Relaxed structures from a DFT study of Sn on Mg's site in MgZnSe2 (P-4m2)

They can include metastable forms and reference structures, such as a clean host or a free molecule. Learned potentials proposed many of the starting structures, and made any amorphous part.

A periodic cell (Mg11Se24SnZn12, charge +1, net moment 1 μB), relaxed in DD-RSH-CAM:
48
Lattice="-4.0806 -8.1612 -5.8158 4.0806 -8.1612 5.8158 -8.1612 4.0806 5.8158" pbc="T T T"
Zn -6.181 -6.121 -2.861
Se -2.046 -12.251 -1.501
Se -6.117 -8.167 -1.506
Se -2.033 -8.16 -1.5
Se -6.119 -4.069 -1.507
Se -2.042 -4.07 -1.5
Mg -8.155 -8.163 -0.003
Mg -4.075 -8.154 -0.002
Mg -8.113 -4.079 0.04
Mg -4.083 -4.092 0.002
Se -4.067 -10.197 1.49
Se -0.017 -10.199 1.5
Se -8.152 -6.13 1.506
Se -4.084 -6.123 1.502
Se -0.016 -6.122 1.501
Se -8.154 -2.027 1.505
Se -4.087 -2.049 1.498
Se 0.002 -14.176 1.595
Se 0.002 -2.148 1.593
Zn -2.048 -10.195 2.909
Zn -6.109 -10.133 2.855
Zn -6.109 -6.112 2.906
Zn -2.054 -6.121 2.901
Zn -6.117 -2.052 2.909
Zn -2.107 -2.053 2.949
Zn -10.134 -6.12 2.951
Zn -10.134 -2.04 2.951
Se -6.001 -12.239 4.214
Se 1.926 -8.163 4.21
Se -6.119 -8.153 4.305
Se -2.051 -8.159 4.296
Se -6.124 -4.081 4.305
Se -2.05 -4.095 4.313
Se -6.108 -0.007 4.303
Mg -4.08 -8.161 5.803
Mg -0.054 -8.172 5.832
Mg -8.159 -8.119 5.785
Mg -8.15 -4.079 5.816
Mg -4.09 -4.083 5.807
Mg -0.014 -4.072 5.81
Mg -8.151 -0.043 5.781
Se -4.08 -6.123 7.31
Se 0.007 -6.122 7.304
Se -4.078 -2.043 7.311
Zn -6.126 -6.179 8.665
Zn -2.038 -6.183 8.677
Zn -6.124 -1.982 8.665
Sn -4.078 -4.082 11.622

A periodic cell (Mg11Se24SnZn12), relaxed in DD-RSH-CAM with forces of up to 0.16 eV/Å left:
48
Lattice="-4.0806 -8.1612 -5.8158 4.0806 -8.1612 5.8158 -8.1612 4.0806 5.8158" pbc="T T T"
Zn -2.003 -10.241 -2.843
Zn -6.156 -6.075 -2.841
Zn -1.997 -6.069 -2.834
Se -2.018 -12.304 -1.49
Se -6.127 -8.151 -1.496
Se -2.027 -8.155 -1.521
Se -6.101 -4.032 -1.458
Se -2.004 -4.018 -1.464
Mg -8.163 -8.155 0.002
Mg -4.063 -8.133 -0.029
Mg -8.132 -4.062 0.026
Mg -4.052 -4.067 0.016
Se -4.043 -10.185 1.433
Se -0.03 -10.195 1.457
Se -8.176 -6.116 1.507
Se -4.09 -6.115 1.498
Se -0.044 -6.123 1.469
Se -8.172 -2.025 1.521
Se -4.074 -2.036 1.526
Se 0.01 -14.074 1.688
Se -0.002 -2.216 1.677
Zn -6.08 -10.177 2.82
Zn -2.044 -10.201 2.892
Zn -6.127 -6.121 2.898
Zn -2.057 -6.124 2.907
Zn -6.122 -2.041 2.91
Zn -2.08 -2.072 2.984
Se -5.903 -12.249 4.129
Se 1.848 -8.176 4.144
Se -6.134 -8.178 4.278
Se -2.094 -8.169 4.296
Se -6.127 -4.085 4.302
Se -6.11 0.009 4.3
Se -2.07 -4.123 4.359
Sn -8.152 -12.224 5.812
Mg -4.114 -8.173 5.8
Mg -0.053 -8.199 5.786
Mg -8.15 -8.148 5.802
Mg -8.164 -4.076 5.802
Mg -4.112 -4.101 5.835
Mg 0.009 -4.102 5.806
Mg -8.132 -0.006 5.818
Se 0.055 -6.166 7.274
Se -4.081 -6.147 7.316
Se -4.086 -2.041 7.303
Zn -1.993 -6.166 8.647
Zn -6.153 -6.16 8.653
Zn -6.159 -2.024 8.654
